Simulation summary

| Crystal | Case | Functional | Shortest non-bonded In...C distance between molecules [Å] |
|---|---|---|---|
| solid In(C10H18NO2)2Cl (C10H18NO2 has SMILES CCOCCCN=C(C)C=C(C)[O-]) | P21/c molecular solid, 4 f.u. in each primitive cell, hypothetical packing borrowed from the analogous gallium compound | rev-vdW-DF2 | 3.80 |